First-principles data

HSE06 gives Zn₄BeS₅ in I4̄m2 a calculated direct gap E_g^dir of 3.76 eV and a calculated E_g^SOC of 3.74 eV.